DFT results

Ni5CoS8 (space group F-43m) (+0.8% uniaxial strain parallel to [110]) was studied in PET-MAD-S 1.6 (machine-learned potential), where its strain energy per atom equals 0.443 meV/atom and its applied uniaxial stress (σ > 0 for tension) equals 1.186 GPa.
NbTaPbBaO6 (space group F-43m) was studied in MACE-MPA-0 (machine-learned potential), where its atomic volume equals 14.1 A^3/atom.
Within GGA-PBEsol, C8H5NiS5 (space group P2_1) (under 3 GPa pressure) is found to have a largest local magnetic moment (spin contribution) of 0.336 μ_B.
Within PBE0, TaAuF6 (space group R-3) is found to have a computed E_g of 4.38 eV.
Within DFT-LDA, Zn3IrTi4 (space group Pmmm) (remark: doubtful: it includes the strain energy of another functional's geometry) is found to have an enthalpy of formation of -0.41 eV per atom.
Within GGA-PBEsol, Zn3BeS4 (space group P-43m) (remark: without LO-TO splitting) is found to have an ω_max(Γ) of 507 1/cm.
Within MACE-MPA-0 (machine-learned potential), La2ZnPtO6 (space group C2/m) (remark: without LO-TO splitting) is found to have an ω_max(Γ) of 594 1/cm.
Hg3S2Se (space group P-4m2) was studied in Stillinger-Weber (force field), where its bulk elastic modulus equals 62 GPa.
Within vdW-DF-C09, InCu2BaSe3S (space group Cm) is found to have a density of states N(E) averaged over approximately E_F ± 0.2 eV of 0.392 states/eV per atom.
MoNb4Si3C8 (space group P3m1) ((0001) plane strained biaxially by -1.6%) was studied in GGA-PBEsol, where its atomic volume equals 12.1 A^3/atom.
Within PET-OMat-S (machine-learned potential), PbTe2 (space group Pa-3) is found to have a Hill shear modulus of 6.02 GPa, an E_Hill of 16.90 GPa, an elastic stiffness c11 of 40.18 GPa, an elastic stiffness c12 of 24.04 GPa, an elastic stiffness c44 of 4.94 GPa and a Hill-averaged Poisson ratio of 0.404.
Within EAM (force field), Ti5Co4Al (space group P4/mmm) (-2% biaxial strain in the (110) plane) (remark: doubtful: it relaxed to a cell whose proportions differ from the given one's by over 8%) is found to have an atomic volume of 14.5 A^3/atom.